- SrRhPF (space group P4/nmm): r2SCAN meta-GGA formation energy -2.27 eV per atom
- trinickel silicide (space group I4/mmm, No. 139): r2SCAN meta-GGA formation energy -0.39 eV per atom [experimental value: Ni3Si (Pm-3m): formation enthalpy = -149 kJ/mol (298 K)]
- Ca2LaAl (space group P4mm): r2SCAN meta-GGA formation energy -0.15 eV per atom
- intermetallic Nb2CoAu (space group P4/mmm, No. 123): r2SCAN meta-GGA formation energy -0.13 eV per atom
- barium protactinium neptunium oxide (Ba2PaNpO6) (space group Fm-3m, No. 225): r2SCAN meta-GGA formation energy -3.42 eV per atom
- zinc palladium chloride (ZnPdCl6) (space group P-31c, No. 163): r2SCAN+rVV10 formation energy -0.93 eV per atom
- sodium calcium technetium hydride (NaCa2TcH6) (space group Fm-3m, No. 225): r2SCAN meta-GGA formation energy -0.53 eV per atom
- Cd2ZrF8·6H2O (space group C2/c): r2SCAN+rVV10 formation energy -1.91 eV per atom
- intermetallic La2Zn5Al3 (space group P-4m2, No. 115): r2SCAN meta-GGA formation energy -0.43 eV per atom
- intermetallic Cr2Pd3Pt3 (space group Pmmm, No. 47): r2SCAN meta-GGA formation energy -0.26 eV per atom
- Fe2OF3 (space group Imma): r2SCAN+U formation energy -2.29 eV per atom
- scandium gallium nitride (Sc6Ga2N) (space group Fm-3m, No. 225): r2SCAN meta-GGA formation energy -0.83 eV per atom
- LiBaLaTeO6 (space group F-43m, No. 216): r2SCAN meta-GGA formation energy -2.49 eV per atom
- yttrium rhodium antimonide (Y2Rh5Sb2) (space group P4/mmm, No. 123): r2SCAN meta-GGA formation energy -0.61 eV per atom
- intermetallic ZrRhCu4 (space group F-43m, No. 216): r2SCAN meta-GGA formation energy -0.30 eV per atom
- SrDyF5 (space group C2/c): r2SCAN meta-GGA formation energy -4.41 eV per atom
- sodium yttrium iridium oxide (Na2YIrO6) (space group P2_1/c, No. 14): r2SCAN meta-GGA formation energy -1.83 eV per atom
- potassium silver telluride (KAgTe) (space group P6_3/mmc, No. 194): r2SCAN+rVV10 formation energy -0.74 eV per atom
- yttrium gold nitride (Y2AuN) (space group Cmcm, No. 63): r2SCAN meta-GGA formation energy -1.32 eV per atom
- potassium barium beryllium fluoride (K2BaBe2F8) (space group R-3m, No. 166): r2SCAN meta-GGA formation energy -3.61 eV per atom
- intermetallic NiZn4 (space group I4/m, No. 87): r2SCAN meta-GGA formation energy -0.14 eV per atom
- intermetallic SrMgRhZn (space group R3m, No. 160): r2SCAN meta-GGA formation energy -0.32 eV per atom
- gadolinium pyrogermanate (space group P-1, No. 2): r2SCAN meta-GGA formation energy -2.77 eV per atom
- TlAc3O6 (space group Cmc21): r2SCAN meta-GGA formation energy -2.93 eV per atom